1. otherwise clean InP(001)-2×4 with mixed dimers, reaction H* + H* → H2(g) (recombinative desorption) at the two atoms of one dimer (In-H and P-H), 2.77 nm² cell: r2SCAN+rVV10 Bader charge on the reacting In atom in the transition state 0.51 e, Bader charge on the reacting P atom in the transition state -0.80 e
2. uncovered amorphous InGaZnO₄ surface, etch step CH3F(g) → CH3 (on 1 O) + F (on 1 In and 1 Zn) (CH3F breaking its C-F bond), 1.16 nm² cell: r2SCAN+rVV10 (remark: one patch of a glass that a learned potential made) Bader charge on the reacting In atom in the transition state 1.89 e, Bader charge on the reacting O atom in the transition state -1.22 e, Bader charge on the reacting C atom in the transition state 0.18 e, Bader charge on the reacting F atom in the transition state -0.71 e